{"compound": "ordered PbZr0.5Ti0.5O3", "space_group": "No. 160", "system": "F-for-O substitution, occupying the 9b position, with site-to-neighbor distances to 1 Ti and 1 Zr averaging 2.05 Å", "method": "DD-RSH-CAM", "shortest F–Ti separation, defect charge +1 [angstrom]": 2.10, "F dopant offset from the lattice site at q = +1 [angstrom]": 0.07, "shortest F–Ti separation, defect charge 0 [angstrom]": 2.08, "F dopant offset from the lattice site at q = 0 [angstrom]": 0.13}